* Y₄AsSe₃ [Pm3̄m], phosphorus-for-selenium substitution (P_Se), 1 out of 12: r²SCAN+SOC density of states within about 0.4 eV of the Fermi level 0.407 states/eV per atom
* Nb₆RuAu [Pm3̄], neutral ruthenium monovacancy (V_Ru), periodic cell with 32 atoms: r2SCAN meta-GGA density of states within about 0.4 eV of the Fermi level 0.927 states/eV per atom
* ZnGeO₃ ilmenite, gold-for-zinc substitution (Au_Zn), 1 out of 8: r2SCAN meta-GGA (remark: doubtful: two programs disagree under PBEsol) substitution energy 5.5 eV
* BaAuGe [P63/mmc]: HSE06 hybrid DFT density of states within about 0.4 eV of the Fermi level 0.635 states/eV per atom
* AuCuIn₂Sn₄ [P3m1], neutral indium-on-copper antisite defect (In_Cu), periodic cell with 32 atoms: r2SCAN meta-GGA (remark: doubtful: the cell, or its vacuum, may be too small for this result) density of states within about 0.4 eV of the Fermi level 0.402 states/eV per atom
* SrCaMnSe₃ [Cmcm]: r2SCAN meta-GGA (remark: not the ground state) calculated widest gap near the Fermi level 1.466 eV, calculated gap between filled and empty levels 1.466 eV
* GaB₂P₃ [Imm2]: GGA-PBEsol energy of formation -0.3 eV per atom
* Ni₈PtSi₃ [P1̄], pair in the middle configuration: HSE06 hybrid DFT density of states within about 0.4 eV of the Fermi level 0.368 states/eV per atom